First-principles data

Crystal & Symmetry & Functional & Remark & Highest phonon wavenumber at q = 0 (without LO–TO splitting) [1/cm] \\
\hline
Te2As2S & No. 12 & DFT-PBE & without LO-TO splitting & 255 \\
Ag2PAs2Br & Pmn21 & PET-OMat-S (machine-learned potential) & without LO-TO splitting & 302 \\
FeAs4 & No. 15 & DFT-PBEsol & without LO-TO splitting & 322 \\
CoPt2Ni & No. 47 & DFT-PBE & without LO-TO splitting & 224 \\